At the GGA-PBEsol level, a neutral Nb antisite on the W site (Nb(W)) (next to 4 Nb and 4 W) in NbW3 (space group Fm-3m) (32-atom host supercell) shows a density of electronic states g(E) within roughly 0.4 eV on either side of the Fermi level of 0.434 states/eV per atom.
At the SOGGA level, the (100) surface plane of ThPt2B2C (space group I4/mmm) (7.6 Å thick film) shows a work function of 4.4 eV.
At the r²SCAN level, the (001) surface plane of TaPt2Pd (space group Pmmn) (14.5 Å thick film) shows an average nearest-neighbor distance of 2.713 Å, a film thickness (nucleus to nucleus) of 12.75 Å and a min. internuclear distance of 2.661 Å.
According to r2SCAN+SOC, Mo6PtNi (space group P4/mmm) has a density of electronic states g(E) within roughly 0.4 eV on either side of the Fermi level of 0.852 states/eV per atom.
According to rMS-RPBEl, the (11-20) surface plane of RbCrF6 (space group R-3) (11.3 Å thick film) has a total magnetic moment per atom of 0.1 μ_B/atom.
According to SOGGA, a neutral Y vacancy (V(Y)) in Y2Pt2Bi (space group P4/mbm) (30-atom host supercell) has a density of electronic states g(E) within roughly 0.4 eV on either side of the Fermi level of 0.455 states/eV per atom.
At the r²SCAN level, the (11-20) surface of SrZn3 (space group R-3m) (6.5 Å film) shows an average nearest-neighbor distance of 2.712 Å, a film thickness (nucleus to nucleus) of 4.548 Å and a min. internuclear distance of 2.540 Å.
According to HSE, the (100) surface of LiMgBN2 (space group I-4m2) (3.8 Å film) has an E_vac − E_VBM of 5.4 eV.
At the r²SCAN level, the (11-20) surface plane of Ga4NP2Sb (space group P3m1) (5.7 Å thick film) shows an electron affinity of 4.3 eV.
At the GGA-PBEsol level, a (100)-oriented slab of CsRbCaCl4 (thickness of about 8 Å, with substitution of the outermost Ca by Sr) shows an average nearest-neighbor distance of 2.886 Å, a thickness d from the bottommost to the topmost atom of 7.329 Å and a nearest-neighbour distance from a substitution site to the rest of the slab of 2.779 Å.
At the rev-vdW-DF2 level, a Br-for-Te substitution (Br(Te)) (site 2 of 2) in WMoS2Te2 (space group P-3m1) (25% Br doping) shows a calculated energy gap between occupied and unoccupied states of 0.000 eV.
At the HSE level, a C-for-B substitution (C(B)) in Zr3InB (space group Pm-3m) (25% C doping) shows a density of electronic states g(E) within roughly 0.4 eV on either side of the Fermi level of 0.422 states/eV per atom.
According to TM, the (001) surface plane of RhPt8Al2 (space group C2/m) (11.8 Å thick film) (remark: doubtful: it includes the strain energy of another functional's geometry) has a surface energy γ of 2.3 J/m².
At the r²SCAN level, a P-for-As substitution (P(As)) in Pd4Cu3As (space group I4/mmm) (1 of 4 replaced) shows a density of electronic states g(E) within roughly 0.4 eV on either side of the Fermi level of 0.396 states/eV per atom.
According to HSE, the (010) surface plane of Mg6InBi5 (space group P-1) (13.1 Å thick film) (remark: doubtful: it includes the strain energy of another functional's geometry) has a surface energy γ of 0.4 J/m².
At the mBEEF level, the (100) surface plane of RbAuS2 (space group Cmcm) (14.2 Å thick film) (remark: doubtful: it includes the strain energy of another functional's geometry) shows a surface energy γ of 0.2 J/m².